Simulation summary

HSE06+D3(BJ) run on Hf₂NbS₃Te₃ (P3m1, #156), antimony at the tellurium position (site 2 of 3), site fraction 1/12 finished: N(E) within ~0.4 eV of EF = 0.365 states/eV per atom
MACE-MPA-0 (machine-learned potential) run on ScAu₂Si (Cmcm, #63), (001) face, 13.9 Å slab finished: γ_surf = 1.34 J/m²
r²SCAN+rVV10 run on barium iron tantalate (Fm-3m, #225), nickel at the iron position, site fraction 1/4 (remark: not the ground state) finished: cell spin magnetic moment = 16 μB, max. atomic spin moment ms = 4.077 μB
r²SCAN+D3(BJ) run on gold difluoride (Cmce, #64), 2D form, 4-layer stack finished: WF = 6.25 eV
r2SCAN run on Y3Sc2InN6 (C2/m), (100) surface, 15.0 Å film finished: calculated minimum direct band gap = 0.616 eV
PBEsol run on Ca₂ZnO₃ (Immm, #71), (100) face, 9.7 Å slab finished: calculated energy gap = 1.60 eV
MVS run on Zr₃MoRu₂Si₃ (Cm, #8), neutral silicon-on-ruthenium antisite defect, 27 atoms/cell finished: N(E) within ~0.4 eV of EF = 0.369 states/eV per atom
MS-PBEl run on Mo2SeTe3 (P2/m), sheet, 4 layers finished: VBM depth below vacuum = 4.88 eV
HSE06 run on GaAlBN₃ (Cc, #9), neutral aluminum-on-boron antisite defect, 36 atoms/cell finished: average outward movement of the atoms coordinating the defect site = 0.196 angstrom, maximum atomic displacement in the host lattice = 0.219 angstrom
LDA run on HfAuAl (P-6m2, #187), neutral gold-on-hafnium antisite defect, 36 atoms/cell finished: N(E) within ~0.4 eV of EF = 0.521 states/eV per atom
PET-OMat-S (machine-learned potential) run on MoGeSi (P4/mmm, #123), (110) face, 9.2 Å slab finished: γ_surf = 1.66 J/m²
PBEsol run on Zr₄InC₂S (P-6m2, #187) finished: lowest ω_opt(Γ) (< 0 if imaginary) = 75.18 1/cm
OFR2 run on Hf₂Fe₂Cu (C2/c, #15) finished: N(E) within ~0.4 eV of EF = 1.019 states/eV per atom
HSE06 run on RbVN₂ (Fd-3m, #227), niobium at the vanadium position, 12.5% Nb doping finished: calculated largest spacing between adjacent energy levels near the Fermi level = 1.418 eV, calculated energy of the lowest unoccupied state relative to the highest occupied state = 1.418 eV
MACE-MPA-0 (machine-learned potential) run on Bi₃GaS₃Te₂Se (Pm, #6) (remark: doubtful: it includes the strain energy of another functional's geometry) finished: E_form = -0.35 eV atom⁻¹
WC run on Fe₄PtNi, (110) surface slab, slab thickness of about 8 Å, surface indexed in the ordered cell finished: N(E) within ~0.2 eV of EF = 1.086 states/eV per atom, spin polarization near the Fermi level = -68.70 %, max. atomic spin moment ms = 2.862 μB
r²SCAN+D3(BJ) run on Sc₃As₂ (Pnma, #62), neutral vacancy on the arsenic sublattice (7-fold site), As-rich case, periodic cell with 40 atoms finished: formation enthalpy = 4.71 eV
HSE06 run on BaV₂F₆ (P-31m, #162), (11-20) face, 8.3 Å slab (remark: not the ground state) finished: mean nearest-neighbour distance = 2.098 angstrom, geometric slab thickness excluding atomic radii = 7.268 angstrom, minimum interatomic distance = 1.994 angstrom
PET-OMAD-S (machine-learned potential) run on Ag4AlGa3S8 (C2) finished: volume per atom = 20.9 A^3/atom
r²SCAN+D3(BJ) run on Li₃MoO₃F₃ (R3, #146), neutral vacancy on the lithium sublattice (site 2 of 3), 40 atoms/cell finished: calculated largest spacing between adjacent energy levels near the Fermi level = 4.223 eV, calculated energy of the lowest unoccupied state relative to the highest occupied state = 0.000 eV
HSE06 run on LaZnPO (P4/nmm, #129), (101) face, 3.6 Å slab finished: VBM depth below vacuum = 4.30 eV
r2SCAN run on Cd₂HgZn₃Se₆ (P3m1, #156), neutral interstitial hydrogen, 36 atoms/cell finished: maximum atomic displacement in the host lattice = 0.508 angstrom
AM05 run on Ga₃P₂As (P3m1, #156) finished: calculated largest spacing between adjacent energy levels near the Fermi level = 0.924 eV, calculated energy of the lowest unoccupied state relative to the highest occupied state = 0.924 eV
HSE06 run on Mn₂Zn₅ (C2/c, #15), (110) face, 8.6 Å slab (remark: not the ground state; doubtful) finished: spin polarization near the Fermi level = -27.36 %